Simulation summary

intermediate of the gas-phase ligand exchange Ir(CH2CHCHCH2)Cp + AlCl3 → Ir(CH2CHCHCH2)Cl + AlCpCl2, in the singlet state, with the new bonds and those yet to be cleaved by ωB97X-D3(BJ) -> Ir–C separation for the bond that undergoes scission in the reaction 2.30 angstrom, Mayer bond index of the Ir-C bond that the reaction cleaves 0.85, Al–Cl separation for the bond that undergoes scission in the reaction 2.21 angstrom, Mayer bond index of the Al-Cl bond that the reaction cleaves 0.84, Ir–Cl separation for the bond created by the reaction 2.42 angstrom, MBO(Ir–Cl) for the bond formed during the reaction 0.39